Calculated properties

Ge dangling bond (backed by two Si and one Ge) with added NH2 near the interface of SiO2 on relaxed Si0.5Ge0.5(001), 0.9 Å into the Si0.5Ge0.5 from interface 1 by r²SCAN (remark: one site in one model; one charge is only metastable; a lower structure may be missing; the passivant also bonds to other atoms; its rebonding leaves an atom further out short of a bond; the same calculation in HSE06 missed its lab check) => ε(+2/+1) − E_VBM, Si₀.₅Ge₀.₅ -0.27 eV, ε(+1/0) − E_VBM, Si₀.₅Ge₀.₅ -0.26 eV